BeHgCdTe₃ in Imm2, #44, on the lattice of BeHgZnTe3 | GGA-PBEsol | theoretical band gap: 0.81 eV
HfVC in Fmmm | r²SCAN | theoretical band gap: 0.00 eV
VZr3Ti2N6 in P-3m1 | HSE12 | theoretical band gap: 0.00 eV
NiCoO₂ in R-3m, #166, on the lattice of PtCoO2 | r²SCAN | theoretical band gap: 0.00 eV